Computed values

Compound	Symmetry	Case	Method	Remark	Result	lab value
Al₂Ge₂O₇	#12	-	GGA-PBEsol	-	average electron effective mass 0.34 m₀	-
MnP-type PtGe	Pnma	+3% biaxial strain in the (001) plane, other dimensions held	HSE12s	-	calculated bandgap 0.0 eV	unstrained PtGe (B31, Pnma): band gap = 0 eV (a metal, no gap)
AlNiCu	P4mm	-	SevenNet-0 (machine-learned potential)	-	ΔEf -0.3 eV per atom	-
BaTiF₆ (barium hexafluorotitanate)	#67	-	r2SCAN+D3(BJ)	-	volume per atom 14 Å3/atom	-
Ca₂PtPd	#123	-	optB88-vdW	doubtful: it relaxed to a cell whose proportions differ from the given one's by over 8%	volume per atom 21 Å3/atom	-
Ba2Cl5	Ibam	-	GGA-PBEsol	-	softest optical mode frequency at q = 0 (negative if unstable) 57.78 cm-1	-
Lu₂Pd₂PBiO₂	#99	lattice parameters set to La₂Pd₂PBiO₂ values	optB88-vdW	-	density of states within about 0.2 eV of the Fermi energy 0.617 states/eV per atom	-
Na₆S₂Se	#139	-	LDA	-	ΔEf -1.2 eV per atom	-
Mg₃Sb₂O₈	#166	-	revM11	-	calculated min. direct gap 9.103 eV	-
D03 Fe₃Ge	-	+2.4% uniaxial strain parallel to [111]	MACE-MPA-0 (machine-learned potential)	-	softest optical mode frequency at q = 0 (negative if unstable) 180.6 cm-1	-
Ba₄GeP	#123	-	MACE-MPA-0 (machine-learned potential)	-	C44 6.02 GPa; νH 0.344; aggregate compressional wave velocity VP 3.027 km/s; polycrystalline shear wave velocity 1.478 km/s; elastic Debye temperature θD 144.5 K	-
stannite copper zinc silicon sulfide	#121	-	HSE06	-	calculated min. direct gap 2.547 eV	Cu2ZnSiS4 (wurtz-stannite, Pmn21): smallest direct gap = 3.32 eV (300 K)